Calculated properties

According to r²SCAN molecular dynamics, the recoil ejection of F from the surface of initially bare Al(110), then modified (added F: 6.7 per nm²) (kick along the outward normal to the F atom, which has 1 F-Al bond to the surface and is outermost, 0.90 nm² cell at 0 K, one trajectory after a recoil of 8.173 eV) has a spin moment inside the atomic spheres of the fluorine at 6.17 fs of 0.00 Bohr magnetons, a spin moment inside the atomic spheres of the fluorine at 13.52 fs of 0.00 Bohr magnetons, a spin moment inside the atomic spheres of the fluorine at 21.04 fs of 0.00 Bohr magnetons, a spin moment inside the atomic spheres of the fluorine at 32.37 fs of 0.40 Bohr magnetons, a spin moment inside the atomic spheres of the fluorine at 46.26 fs of 0.47 Bohr magnetons and a spin moment inside the atomic spheres of the fluorine at 59.25 fs of 0.49 Bohr magnetons.